DFT results

ZrB2 in P6/mmm, no. 191, Au dissolved, chemical potentials bounded by the elemental phases or spontaneous vacancy formation, competing compounds not considered | RPBE on r2SCAN geometries (remark: not checked against measurements; may not be converged with the cell's size; this route is in doubt) | equilibrium interstitial diffusion activation energy Q in the Zr-rich limit, measured from its lowest-energy site 10.06 eV | equilibrium interstitial diffusion activation energy Q in the B-rich limit, measured from its lowest-energy site 9.98 eV
ZrSi2 in Cmcm, no. 63, Zn dissolved, chemical potentials bounded by the elemental phases or spontaneous vacancy formation, competing compounds not considered | r2SCAN (remark: not checked against measurements) | equilibrium interstitial diffusion activation energy Q in the Zr-rich limit, measured from its lowest-energy site 4.33 eV | equilibrium interstitial diffusion activation energy Q in the Si-rich limit, measured from its lowest-energy site 3.54 eV
TiSi in Pnma, no. 62, Sn dissolved, chemical potentials bounded by the elemental phases or spontaneous vacancy formation, competing compounds not considered | optB86b-vdW on r2SCAN geometries (remark: not checked against measurements) | equilibrium interstitial diffusion activation energy Q in the Ti-rich limit, measured from its lowest-energy site 7.36 eV | equilibrium interstitial diffusion activation energy Q in the Si-rich limit, measured from its lowest-energy site 5.82 eV
V2N in P-31m, no. 162, Pt dissolved, chemical potentials bounded by the elemental phases or spontaneous vacancy formation, competing compounds not considered | RPBE on r2SCAN geometries (remark: not checked against measurements) | equilibrium interstitial diffusion activation energy Q in the V-rich limit, measured from its lowest-energy site 4.12 eV | equilibrium interstitial diffusion activation energy Q in the N-rich limit, measured from its lowest-energy site 5.39 eV
TaN in P-6m2, no. 187, Mg dissolved, chemical potentials bounded by the elemental phases or spontaneous vacancy formation, competing compounds not considered | RPBE on r2SCAN geometries (remark: not checked against measurements) | equilibrium interstitial diffusion activation energy Q in the Ta-rich limit, measured from its lowest-energy site 10.33 eV | equilibrium interstitial diffusion activation energy Q in the N-rich limit, measured from its lowest-energy site 12.22 eV
RuSi in Pm-3m, no. 221, V dissolved, chemical potentials bounded by the elemental phases or spontaneous vacancy formation, competing compounds not considered | r2SCAN (remark: not checked against measurements; the lone guest isn't fully relaxed; this route is in doubt) | equilibrium interstitial diffusion activation energy Q in the Ru-rich limit, measured from its lowest-energy site 7.25 eV | equilibrium interstitial diffusion activation energy Q in the Si-rich limit, measured from its lowest-energy site 7.52 eV
Ta in Im-3m, no. 229, Fe dissolved | r2SCAN (remark: this method missed its lab check) | equilibrium activation energy for diffusion by the interstitial mechanism, relative to its most stable site 2.84 eV
HfB2 in P6/mmm, dissolved Ta, rich limits set by the pure elements or spontaneous vacancies, ignoring other compounds | PBEsol on r2SCAN geometries (remark: not checked against measurements; may not be converged with the cell's size; this route is in doubt) | equilibrium interstitial diffusion activation energy Q in the Hf-rich limit, measured from its lowest-energy site 15.33 eV | equilibrium interstitial diffusion activation energy Q in the B-rich limit, measured from its lowest-energy site 18.56 eV
MoP in P-6m2, no. 187, Ni dissolved, chemical potentials bounded by the elemental phases or spontaneous vacancy formation, competing compounds not considered | PBEsol on r2SCAN geometries (remark: not checked against measurements) | equilibrium interstitial diffusion activation energy Q in the Mo-rich limit, measured from its lowest-energy site 2.99 eV | equilibrium interstitial diffusion activation energy Q in the P-rich limit, measured from its lowest-energy site 4.03 eV
TiC in Fm-3m, no. 225, Rh dissolved, chemical potentials bounded by the elemental phases or spontaneous vacancy formation, competing compounds not considered | r2SCAN (remark: not checked against measurements) | equilibrium interstitial diffusion activation energy Q in the Ti-rich limit, measured from its lowest-energy site 6.07 eV | equilibrium interstitial diffusion activation energy Q in the C-rich limit, measured from its lowest-energy site 6.87 eV
Mo2C in Pbcn, no. 60, Pt dissolved, chemical potentials bounded by the elemental phases or spontaneous vacancy formation, competing compounds not considered | optB86b-vdW on r2SCAN geometries (remark: not checked against measurements; a lower, disordered structure isn't counted; this route is in doubt) | equilibrium interstitial diffusion activation energy Q in the Mo-rich limit, measured from its lowest-energy site 4.62 eV | equilibrium interstitial diffusion activation energy Q in the C-rich limit, measured from its lowest-energy site 4.90 eV
NbSi2 in P6222, no. 180, V dissolved, chemical potentials bounded by the elemental phases or spontaneous vacancy formation, competing compounds not considered | RPBE on r2SCAN geometries (remark: not checked against measurements) | equilibrium interstitial diffusion activation energy Q in the Nb-rich limit, measured from its lowest-energy site 3.84 eV | equilibrium interstitial diffusion activation energy Q in the Si-rich limit, measured from its lowest-energy site 5.42 eV